First-principles data

Crystal & Symmetry & Functional & Result \\
\hline
D0a NbPt₃ & - & r²SCAN & elastic constant (C44) 109 GPa; elastic constant (C55) 80.8 GPa; elastic constant (C66) 44.0 GPa \\
MnP₂S₆ & C2 & r2SCAN+rVV10 & elastic constant (C46) -0.5 GPa \\
BaSrMgAsP & Cmc2₁ & r2SCAN+rVV10 & elastic constant (C11) 84.3 GPa; elastic constant (C12) 15.8 GPa; elastic constant (C13) 28.7 GPa; elastic constant (C22) 56.0 GPa; elastic constant (C23) 34.3 GPa; elastic constant (C33) 78.4 GPa \\
C₂₄H₁₉NO₅S & P1 & r2SCAN+rVV10 & elastic constant (C24) 1.4 GPa; elastic constant (C25) -0.1 GPa; elastic constant (C26) 0.1 GPa; elastic constant (C34) 3.6 GPa; elastic constant (C35) 1.9 GPa; elastic constant (C36) 1.0 GPa \\
Ca4PdPt3 & P4/mmm & r²SCAN & elastic constant (C11) 117 GPa; elastic constant (C12) 44.9 GPa; elastic constant (C13) 63.0 GPa; elastic constant (C33) 97.9 GPa; elastic constant (C44) 35.8 GPa; elastic constant (C66) 18.4 GPa \\
ScCu2Al3 & P6/mmm & r²SCAN & elastic constant (C11) 206 GPa; elastic constant (C12) 50.6 GPa; elastic constant (C13) 63.7 GPa; elastic constant (C33) 241 GPa; elastic constant (C44) 86.2 GPa \\
Sr2BiInS5 & Cmc21 & r2SCAN+rVV10 & elastic constant (C11) 105 GPa; elastic constant (C12) 28.4 GPa; elastic constant (C13) 38.8 GPa; elastic constant (C22) 68.3 GPa; elastic constant (C23) 37.6 GPa; elastic constant (C33) 69.7 GPa \\
MgCoIn & Pmmm & r²SCAN & elastic constant (C44) 41.2 GPa; elastic constant (C55) 27.5 GPa; elastic constant (C66) 55.4 GPa \\
Ca₂MnWO₆ & R3 & r2SCAN+U & elastic constant (C15) -4.6 GPa \\
Sc₃ZnGa₃ & C2/m & r²SCAN & elastic constant (C44) 75.0 GPa; elastic constant (C55) 55.2 GPa; elastic constant (C66) 59.1 GPa; elastic constant (C15) 6.6 GPa; elastic constant (C25) -0.7 GPa; elastic constant (C35) 3.8 GPa \\
RbLiO & Pnma & r²SCAN & elastic constant (C11) 72.5 GPa; elastic constant (C12) 4.9 GPa; elastic constant (C13) 29.2 GPa; elastic constant (C22) 116 GPa; elastic constant (C23) 10.7 GPa; elastic constant (C33) 43.8 GPa \\
CuZn₂IrO₆ & P2₁/c & r²SCAN & elastic constant (C46) 19.9 GPa \\
Ca₂Rh₂Ge & Fdd2 & r²SCAN & elastic constant (C44) 27.2 GPa; elastic constant (C55) 27.6 GPa; elastic constant (C66) 32.8 GPa \\
MnFe(BO3)2 & P-1 & r2SCAN+U & elastic constant (C24) 4.2 GPa; elastic constant (C25) 6.5 GPa; elastic constant (C26) 6.0 GPa; elastic constant (C34) -18.1 GPa; elastic constant (C35) 1.7 GPa; elastic constant (C36) 2.9 GPa \\
LiMgAs & F-43m & r²SCAN & elastic constant (C11) 103 GPa; elastic constant (C12) 24.3 GPa; elastic constant (C44) 41.9 GPa \\
Sc₂TiN₃ & I4/mmm & r²SCAN & elastic constant (C11) 476 GPa; elastic constant (C12) 113 GPa; elastic constant (C13) 114 GPa; elastic constant (C33) 481 GPa; elastic constant (C44) 188 GPa; elastic constant (C66) 179 GPa \\